Calculated properties

monoclinic Ba$_2$BiLuO$_6$ [C2/m, No. 12] by sX-LDA (remark: doubtful) → hole conductivity effective mass (directional harmonic mean) 0.926 m₀
cubic CrCs$_2$F$_6$Tl [Fm$\bar{3}$m, No. 225] by GGA-PBEsol → magnetic moment per atom 0.30 μ_B/atom
SrCaAg4Ge2S8 [P222] by r²SCAN → E$_f$ -0.86 eV atom⁻¹
MnFeHfGa2 [I-4m2] by HSE → magnetic moment per atom 1.33 μ_B/atom
diamond-cubic Ge by GFN1-xTB (tight binding) → bulk modulus K 69 GPa; vs measured: bulk modulus = 77 GPa (diamond structure, single crystal)
trigonal AsPSb$_2$Sc$_4$ [P$\bar{3}$m1, No. 164] by MACE-MPA-0 (machine-learned potential) → E$_f$ -1.18 eV atom⁻¹
monoclinic Fr$_3$Lu$_2$S$_6$Y [C2/m, No. 12] by GGA-PBEsol (remark: doubtful) → conduction-band effective mass 0.42 m₀
monoclinic GdO$_{12}$Sc$_4$Y$_3$ [Pm, No. 6] by HSE → hole conductivity effective mass (directional harmonic mean) 0.957 m₀, largest local magnetic moment (spin contribution) 6.923 μ_B
orthorhombic Al$_2$NP [Pmma, No. 51] by MN12-SX → calculated lowest direct bandgap 1.378 eV
triclinic C$_9$H$_5$N [P$\bar{1}$, No. 2], at 0.5 GPa by AK13 (remark: doubtful) → conduction-band effective mass 4.59 m₀
monoclinic Ba$_2$La$_2$O$_5$ [P2$_1$/c, No. 14], -0.75% isotropic strain within the (001) plane by r²SCAN → strain-induced change in total energy 1.038 meV atom⁻¹, mean in-plane normal stress in the tension-positive convention -1.075 GPa
cubic AgTi$_7$ [Fm$\bar{3}$m, No. 225] by r²SCAN → atomic volume 17.3 Å^3/atom